{"compound": "Fr2LiEuBr6", "space_group": "#225", "method": "r2SCAN+rVV10", "average QTAIM atomic volume of Fr [Å3]": 42.8, "average QTAIM atomic volume of Li [Å3]": 3.9, "average QTAIM atomic volume of Eu [Å3]": 17.7, "average QTAIM atomic volume of Br [Å3]": 39.1}
{"compound": "La2NiSb", "space_group": "#62", "method": "r2SCAN+rVV10", "average QTAIM atomic volume of La [Å3]": 25.9, "average QTAIM atomic volume of Ni [Å3]": 18.7, "average QTAIM atomic volume of Sb [Å3]": 39.8}
{"compound": "Sr2IrZn", "space_group": "Amm2", "method": "r2SCAN meta-GGA", "average QTAIM atomic volume of Sr [Å3]": 22.0, "average QTAIM atomic volume of Ir [Å3]": 39.6, "average QTAIM atomic volume of Zn [Å3]": 27.7}
{"compound": "Ba2MgThS5", "space_group": "Cmc21", "method": "r2SCAN+rVV10", "average QTAIM atomic volume of Ba [Å3]": 26.2, "average QTAIM atomic volume of Mg [Å3]": 6.3, "average QTAIM atomic volume of Th [Å3]": 21.0, "average QTAIM atomic volume of S [Å3]": 32.3}
{"compound": "Y2Ni3PtIn2", "space_group": "P3m1", "method": "r2SCAN meta-GGA", "average QTAIM atomic volume of Y [Å3]": 14.9, "average QTAIM atomic volume of Ni [Å3]": 17.0, "average QTAIM atomic volume of Pt [Å3]": 25.2, "average QTAIM atomic volume of In [Å3]": 20.2}
{"compound": "Sr3PuRe2N8", "space_group": "P-3m1", "method": "r2SCAN meta-GGA", "average QTAIM atomic volume of Sr [Å3]": 18.3, "average QTAIM atomic volume of Pu [Å3]": 16.0, "average QTAIM atomic volume of Re [Å3]": 12.6, "average QTAIM atomic volume of N [Å3]": 16.9}
{"compound": "Y3AgSnS7", "space_group": "P63", "method": "r2SCAN meta-GGA", "average QTAIM atomic volume of Ag [Å3]": 17.5, "average QTAIM atomic volume of Y [Å3]": 14.9, "average QTAIM atomic volume of Sn [Å3]": 16.0, "average QTAIM atomic volume of S [Å3]": 25.9}
{"compound": "Gd6NpO12", "space_group": "R-3", "method": "r2SCAN+U", "average QTAIM atomic volume of Gd [Å3]": 14.7, "average QTAIM atomic volume of Np [Å3]": 14.3, "average QTAIM atomic volume of O [Å3]": 14.6}